First-principles data

| Crystal | Symmetry | Case | Theory | Remark | Result |
|---|---|---|---|---|---|
| a-SiO<sub>2</sub> surface, OH coverage 4.1 nm⁻² | - | etch step (*O)SiF3 + HF(g) → *OH + SiF4(g) (HF breaking the last Si-O back bond, with a neighbouring group of the surface as the proton's relay; once the site has reacted with 2 HF), one Si at the site coordinated before the step to F at 1.56, 1.57 and 1.57 Å and O at 1.60 Å, 1.45 nm² simulation cell | HSE06-D3(BJ)//r2SCAN+rVV10 | not checked against measurements; one patch of a glass that a learned potential made; one site of one small amorphous model; the surface is metastable, as it has a lower form | adsorption energy before reaction (negative if bound) -0.58 eV; reaction energy (from the separated reactants to the separated products) -0.16 eV; reaction energy (from the separated reactants to the adsorbed products, before desorption) -0.44 eV; desorption energy of the gaseous product 0.28 eV |
| Ru5 cluster adsorbed on monolayer WSe<sub>2</sub> | - | most stable configuration found, no reaction with the surface | r2SCAN+rVV10 | this method missed its lab check | binding energy per atom against isolated adatoms (positive if bound) 1.44 eV; energy to detach one atom as an isolated adatom 2.26 eV; energy per atom relative to the bulk metal 3.06 eV; binding energy per atom against free atoms (positive if bound) 3.61 eV |
| clean a-HfO<sub>2</sub> | - | etch step PF3(g) → F (on 1 Hf) + PF2 (on 1 O) (PF3 breaking its P-F bond), 1.19 nm² supercell | transition-state theory on RPBE//r2SCAN+rVV10 | not checked against measurements; a lower path may exist; one patch of a glass that a learned potential made | log10 of the rate of crossing the barrier in s⁻¹ (from the gas at 1 Torr, per free site, 600 °C) -1.0 |
| Si dangling bond (three Si back bonds) near the interface of HfO<sub>2</sub>/SiO<sub>2</sub>/Si(001) | - | 0.6 Å into the Si from interface 4, the lower (001) face of Si against SiO2, total charge 0, reaction: Si-H → H in one of that atom's back bonds | RPBE | one path at one site in one model; the same calculation in HSE06 missed its lab check | forward barrier 1.34 eV; reverse barrier 0.19 eV; reaction energy (final less initial state) 1.16 eV |
| amorphous InGaZnO<sub>4</sub> with a low mass density of 5.53 g cm⁻³ | - | Zn atom (bonded to 4 O; 3.55 Å from the defect) at interstitial H (charge +1; as a hydroxyl; nearest metals In at 2.6 Å, In at 2.7 Å, Zn at 2.8 Å, Zn at 3.0 Å and In at 3.1 Å) | DFT (r2SCAN) | such values missed their lab check; a learned potential made the glass | quadrupole coupling C_Q of ⁶⁷Zn -19.5 MHz; field-gradient asymmetry η 0.57 |
| fluorine-passivated β-Ga<sub>2</sub>O<sub>3</sub>(010) with 11.6 fluorine atoms per nm² | - | ligand transfer F* + SiHCl(CH3)2 → Cl* + SiHF(CH3)2, which hands Cl to a top Ga atom (originally bonded to 3 F and 2 O), 1.37 nm² supercell | RPBE//r2SCAN+rVV10 | r2SCAN+rVV10 missed its lab check on barriers; the surface is metastable, as it has a lower form | activation barrier (from the adsorbed state) 0.98 eV; transition-state energy (relative to the separated reactants) 1.08 eV; reverse barrier (from the adsorbed products) 0.07 eV |
| clean Ru(0001) | - | reaction [C4H4S]* + Ru(tmm)(CO)3 → [C4H4S]Ru(tmm)(CO)2* + CO (Ru(tmm)(CO)3 = tricarbonyl(trimethylenemethane)ruthenium) at a full inhibitor layer of thiophene (bound by thiophene → C4H4S*; 2.5 per nm²), at a gas pressure of 10 Pa, in a 1.57 nm² simulation cell | transition-state theory on rev-vdW-DF2//r2SCAN+rVV10 | not checked against measurements; an unconfirmed saddle; the product can fall back, so it assumes a further step that takes 1 s; the separated products may be too high; with estimated vibrations | log10 of the net rate per site in s⁻¹, ignoring competing reactions (150 °C) -1.9; log10 of the net rate per site in s⁻¹, ignoring competing reactions (250 °C) -1.8; log10 of the net rate per site in s⁻¹, ignoring competing reactions (350 °C) -2.9 |
| amorphous Al<sub>2</sub>O<sub>3</sub> surface bearing 7.2 OH groups per nm² | - | reaction O-H* + MoOCl4 → O-MoOCl3* + HCl at a full inhibitor layer of (dimethylamino)trimethylsilane (bound by SiMe3(NMe2) + H* → SiC3H9* + C2H7N; 2.7 per nm²), at a gas pressure of 10 Pa, in a 1.11 nm² simulation cell | transition-state theory on rev-vdW-DF2//r2SCAN+rVV10 | not checked against measurements; one patch of a glass that a learned potential made; the slab has a lower form; with estimated vibrations | Arrhenius activation energy of the reaction from the adsorbed state (400 °C) 1.31 eV; log10 of the rate constant of the reaction from the adsorbed state in s⁻¹ (400 °C) 2.6; log10 of the reverse rate constant in s⁻¹ (400 °C) 10.9; log10 of the reaction probability per collision (400 °C) -10.5 |
| graphite(0001) slab | - | one impact of a neutral 56 eV Ar atom, impact along the surface normal, target point offset 0.1 Å from the center of the largest top-layer opening, initial lateral distances 1.32 and 1.36 Å to top C atoms, substrate temperature 0 K, depths referenced to the highest host atom, positive inward | r2SCAN molecular dynamics | the total energy wasn't well conserved; one trajectory, not a mean | gain in potential energy (at 0.8 fs) -0.02 eV; gain in potential energy (at 4.7 fs) 0.46 eV; gain in potential energy (at 8.7 fs) 3.86 eV; gain in potential energy (at 13 fs) 16.23 eV; gain in potential energy (at 15 fs) 23.05 eV; gain in potential energy (at 20 fs) 31.58 eV |
| (In,Ta)-codoped Hf<sub>0.5</sub>Zr<sub>0.5</sub>O<sub>2</sub> in the non-polar Pbcn phase, with In on 12.5% and Ta on 12.5% of cation sites | - | 0 GPa, Hf<sub>12</sub>Zr<sub>12</sub>In<sub>4</sub>Ta<sub>4</sub>O<sub>64</sub> quasirandom supercell, single configuration | r2SCAN+rVV10 | - | effective coordination number of In 5.8; mean bond length of In 2.150 Å; effective coordination number of Hf 5.8; mean bond length of Hf 2.079 Å; effective coordination number of Zr 5.7; mean bond length of Zr 2.092 Å |
| one Ni atom on free-standing monolayer 1H-MoS2 with a 21.8° tilt boundary of pentagons and heptagons, with S-S bonds | - | where it lands, in a periodic sheet of 120 atoms | r2SCAN+rVV10 | the cell has a second, opposite boundary | highest filled level relative to the vacuum (on the atom's side) -5.51 eV; lowest empty level relative to the vacuum (on the atom's side) -5.45 eV |
| TaN | #187 | freestanding 0.44-nm-thick (11-20)-oriented thin film, 3 monolayers | RPBE on rescaled r2SCAN geometries | - | density of states at the Fermi level 0.499 states/(eV atom) |